Calculated properties

Crystal & Space group & Case & Method & Remark & Result \\
\hline
(110) surface of ZnF2 & - & ligand transfer F* + SiBr4 → Br* + SiFBr3, which hands Br to a top Zn atom (originally bonded to 5 F), periodic surface cell, 1.65 nm² in area & ωB97M-V//r2SCAN+rVV10 & r2SCAN+rVV10 missed its lab check on barriers; a more strongly bound state lies off this path & effective activation energy E_a,eff (largest uphill climb from any state to a later one, desorption included) 0.63 eV \\
the aqueous conversion of [Hg(C10H12N2O8)(H2O)]²⁻ (distorted capped trigonal prismatic, singlet, ligand bound by 2 amine N and 4 carboxyl O) to [Hg(C10H12N2O8)]²⁻ (octahedral, singlet, ligand bound by 2 amine N and 4 carboxyl O) & - & balanced by liquid water; ligand, in any protonation state: ethylenediaminetetraacetate & PBE0-D3(BJ)/SMD//B3LYP-D4 with no outer waters & not checked against measurements & standard-state Gibbs free energy change (25 °C) -3.3 kJ/mol \\
calcium fluoride (CaF2) & Fm-3m & interstitial Be (Be_i) diffusion, path: the lowest for long-range travel, charge +2 & r2SCAN & a rival form or path lies close; not checked against measurements & migration barrier at a hydrostatic volumetric strain of -1.5% 0.897 eV; migration barrier at a hydrostatic volumetric strain of +1.5% 0.896 eV; E_m at -2% biaxial (001) in-plane strain, most favourable orientation 0.883 eV; E_m at +2% biaxial (001) in-plane strain, most favourable orientation 0.851 eV; activation energy for migration in the most favorable orientation, uniaxially stressed along [110] to -1% strain 0.876 eV; activation energy for migration in the most favorable orientation, uniaxially stressed along [110] to +1% strain 0.879 eV \\
the reaction SiH2I2* → SiHI2* + H* on Si-terminated tetragonal WSi2(112) precovered with 4.8 CH3 per nm² & - & 1.24 nm² cell & rev-vdW-DF2 & this method missed its lab check on clean surfaces' barriers; the surface itself rearranges; the layer rearranges into a higher form than its reference, and a lower one may exist & reaction barrier measured from the adsorbed reactant 1.10 eV; E_TS − E(separately adsorbed products) 1.34 eV; transition-state energy relative to the gas-phase reactant 0.78 eV \\